{"compound": "tetragonal Hf3Te2", "space_group": "I4/mmm", "system": "substitutional copper impurity at the hafnium site (13-fold site), substituted fraction x = 1/15", "method": "LDA", "average DOS within approximately ±0.4 eV of the Fermi level [states/eV per atom]": 0.614}
{"compound": "tetragonal Ta2TiO6", "space_group": "P42/mnm", "system": "neutral missing titanium atom, calculated in a cell of 36 atoms", "method": "r2SCAN", "average DOS within approximately ±0.4 eV of the Fermi level [states/eV per atom]": 0.211, "spin polarization near E_F [%]": 55.13, "net spin magnetization integrated over the cell [Bohr magnetons]": 4, "largest local spin magnetic moment μ_spin [Bohr magnetons]": 0.874}